Simulation summary

## Ba2LaSbO6 (R-3), electrons
HSE06 + spin-orbit coupling results
Seebeck coefficient S at T = 600 K and doping concentration 1e+18 cm⁻³: -596 μV/K
Seebeck coefficient S at T = 600 K and doping concentration 1e+19 cm⁻³: -400 μV/K
Seebeck coefficient S at T = 600 K and doping concentration 1e+20 cm⁻³: -220 μV/K
Seebeck coefficient S at T = 600 K and doping concentration 1e+21 cm⁻³: -84 μV/K

## InSbTe2 (#160), holes
HSE06 + spin-orbit coupling results
Seebeck coefficient S at T = 600 K and doping concentration 1e+18 cm⁻³: 10 μV/K
Seebeck coefficient S at T = 600 K and doping concentration 1e+19 cm⁻³: 24 μV/K
Seebeck coefficient S at T = 600 K and doping concentration 1e+20 cm⁻³: 105 μV/K
Seebeck coefficient S at T = 600 K and doping concentration 1e+21 cm⁻³: 51 μV/K

## Na2S4O6·2H2O (#5), holes
r²SCAN + spin-orbit coupling results
Seebeck coefficient S at T = 600 K and doping concentration 1e+18 cm⁻³: 746 μV/K
Seebeck coefficient S at T = 600 K and doping concentration 1e+19 cm⁻³: 548 μV/K
Seebeck coefficient S at T = 600 K and doping concentration 1e+20 cm⁻³: 349 μV/K
Seebeck coefficient S at T = 600 K and doping concentration 1e+21 cm⁻³: 148 μV/K

## Cu2ZrTeS2 (#12), holes
r²SCAN + spin-orbit coupling results
remark: The undoped crystal's own electrons and holes change the coefficient by 10 μV/K or more up to 10¹⁹ per cm³ at 600 K and up to 10¹⁹ at 900 K, and the second set's often at heavier doping and lower temperature too. Those values hang on the gap, and on giving electrons and holes the same relaxation time. r2SCAN usually makes a gap too narrow. HSE06 gives these bands a gap of 0.65 eV
Seebeck coefficient S at T = 600 K and doping concentration 1e+18 cm⁻³: 177 μV/K
Seebeck coefficient S at T = 600 K and doping concentration 1e+19 cm⁻³: 257 μV/K
Seebeck coefficient S at T = 600 K and doping concentration 1e+20 cm⁻³: 114 μV/K

## Sr3GaP3 (#64), electrons
HSE06 + spin-orbit coupling results
Seebeck coefficient S at T = 600 K and doping concentration 1e+18 cm⁻³: -506 μV/K
Seebeck coefficient S at T = 600 K and doping concentration 1e+19 cm⁻³: -310 μV/K
Seebeck coefficient S at T = 600 K and doping concentration 1e+20 cm⁻³: -140 μV/K
Seebeck coefficient S at T = 600 K and doping concentration 1e+21 cm⁻³: -57 μV/K

## MgIn2S4 (#227), electrons
HSE06 + spin-orbit coupling results
Seebeck coefficient S at T = 600 K and doping concentration 1e+18 cm⁻³: -560 μV/K
Seebeck coefficient S at T = 600 K and doping concentration 1e+19 cm⁻³: -362 μV/K
Seebeck coefficient S at T = 600 K and doping concentration 1e+20 cm⁻³: -177 μV/K
Seebeck coefficient S at T = 600 K and doping concentration 1e+21 cm⁻³: -55 μV/K

## α-B2O3 (#152), holes
HSE06 + spin-orbit coupling results
remark: The holes are so heavy that they may hop rather than move in bands, which the calculation assumes
Seebeck coefficient S at T = 600 K and doping concentration 1e+18 cm⁻³: 912 μV/K
Seebeck coefficient S at T = 600 K and doping concentration 1e+19 cm⁻³: 714 μV/K
Seebeck coefficient S at T = 600 K and doping concentration 1e+20 cm⁻³: 515 μV/K
Seebeck coefficient S at T = 600 K and doping concentration 1e+21 cm⁻³: 318 μV/K

## Al2BiSb (#122), electrons
r²SCAN + spin-orbit coupling results
remark: The undoped crystal's own electrons and holes change the coefficient by 10 μV/K or more up to 10¹⁸ per cm³ at 900 K, and the second set's often at heavier doping and lower temperature too. Those values hang on the gap, and on giving electrons and holes the same relaxation time. r2SCAN usually makes a gap too narrow. HSE06 gives these bands a gap of 0.86 eV
Seebeck coefficient S at T = 600 K and doping concentration 1e+18 cm⁻³: -526 μV/K
Seebeck coefficient S at T = 600 K and doping concentration 1e+19 cm⁻³: -351 μV/K
Seebeck coefficient S at T = 600 K and doping concentration 1e+20 cm⁻³: -206 μV/K
Seebeck coefficient S at T = 600 K and doping concentration 1e+21 cm⁻³: -84 μV/K